* Cr3Si-type V$_{3}$Ni: a calculation of the electrons' pair interaction (RPA screening on LDA's bands) electron-electron repulsion parameter μ 0.38